Computed values

Within HSE06, Ba₂P (I4₁/amd, #141) (lattice fixed to that of Sr₂P) is found to have a near-Fermi-level density of states (DOS, window half-width ≈ 0.2 eV) of 0.505 states/eV per atom.

Within vdW-DF-cx, rocksalt cadmium oxide is found to have a near-Fermi-level density of states (DOS, window half-width ≈ 0.2 eV) of 0.235 states/eV per atom and a Fermi-surface average of v_F of 2.357 10⁵ m/s.

Within PBEsol, Mo₂TiSi₃ (Amm2, #38) (-0.75% uniaxial deformation along [010]) is found to have a near-Fermi-level density of states (DOS, window half-width ≈ 0.2 eV) of 0.159 states/eV per atom, an energy difference ΔE with respect to the unstrained lattice of 0.775 meV per atom and a tension-positive uniaxial stress of -2.420 GPa.

Within GFN1-xTB (tight binding), GeSi₆C (R3m, #160) (external pressure of 15 GPa) is found to have a near-Fermi-level density of states (DOS, window half-width ≈ 0.2 eV) of 0.081 states/eV per atom.

Within LDA, InAl₃N₂P₂ (Cm, #8) is found to have a near-Fermi-level density of states (DOS, window half-width ≈ 0.2 eV) of 0.059 states/eV per atom.

Within HSE06, Ru2IrNi (Pmm2) is found to have a near-Fermi-level density of states (DOS, window half-width ≈ 0.2 eV) of 0.875 states/eV per atom and a Fermi-surface average of v_F of 4.376 10⁵ m/s.

Within HSE06, W₆IrNi (Pm3̄, #200) is found to have a near-Fermi-level density of states (DOS, window half-width ≈ 0.2 eV) of 0.909 states/eV per atom.

Within SCAN, Mo₃Rh₂Co (P6̄m2, #187) (external pressure of 2 GPa) is found to have a near-Fermi-level density of states (DOS, window half-width ≈ 0.2 eV) of 0.926 states/eV per atom, a spin polarization near the Fermi level of -5.49 % and a maximum site-projected spin moment of 1.276 μB.

Within HSE06+D3(BJ), 1T-palladium disulfide (lattice fixed to that of PdSe₂) is found to have a near-Fermi-level density of states (DOS, window half-width ≈ 0.2 eV) of 0.167 states/eV per atom and a Fermi-surface average of v_F of 3.854 10⁵ m/s.

Y₃AgZn₂ (P3̄m1, #164) was studied in SOGGA, where its near-Fermi-level density of states (DOS, window half-width ≈ 0.2 eV) equals 1.004 states/eV per atom.

Within PBEsol, D022 vanadium trialuminide (I4/mmm, #139) (+1.6% uniaxial deformation along [100]) is found to have a near-Fermi-level density of states (DOS, window half-width ≈ 0.2 eV) of 0.255 states/eV per atom, a Fermi-surface average of v_F of 1.993 10⁵ m/s, an energy difference ΔE with respect to the unstrained lattice of 2.202 meV per atom and a tension-positive uniaxial stress of 3.045 GPa.

Within TM, Ag₄CaAs₂ (R3̄m, #166) (lattice fixed to that of Ag₄CaSb₂) is found to have a near-Fermi-level density of states (DOS, window half-width ≈ 0.2 eV) of 0.103 states/eV per atom.

Within HSE06, fluorite-type CoSi2 (Fm-3m) (-1% uniaxial strain along [111]) is found to have a near-Fermi-level density of states (DOS, window half-width ≈ 0.2 eV) of 0.258 states/eV per atom, a Fermi-surface average of v_F of 9.777 10⁵ m/s, an energy difference ΔE with respect to the unstrained lattice of 0.962 meV per atom and a tension-positive uniaxial stress of -2.655 GPa.

NbSi₄C₅ (P3m1, #156) was studied in vdW-DF-cx, where its near-Fermi-level density of states (DOS, window half-width ≈ 0.2 eV) equals 0.324 states/eV per atom.

Within PBEsol, LuZr₃ (Pmm2, #25) (remark: doubtful: the average over energy may be far from the value at the Fermi level itself, and can even change the other way) is found to have a near-Fermi-level density of states (DOS, window half-width ≈ 0.2 eV) of 0.918 states/eV per atom and a Fermi-surface average of v_F of 2.649 10⁵ m/s.

Cu2HgGeTe2SSe (Cm) (+2.4% uniaxial strain along [001]) was studied in r2SCAN, where its near-Fermi-level density of states (DOS, window half-width ≈ 0.2 eV) equals 0.071 states/eV per atom, its energy difference ΔE with respect to the unstrained lattice equals 2.961 meV per atom and its tension-positive uniaxial stress equals 1.599 GPa.